Simulation summary

formula; system; functional; remark; formation energy (against SiH4(g), HI(g) and H2(g)) [eV]; change in adsorption energy from the clean surface (positive if weaker) [eV]
SiH2I adsorption on the Ru/Si-terminated CsCl-type RuSi(110) surface bearing 5.1 I per nm²; cell cross-section 0.97 nm^2; RPBE//rev-vdW-DF2; the same calculation in rev-vdW-DF2 missed its lab check on clean surfaces; -0.23; 1.19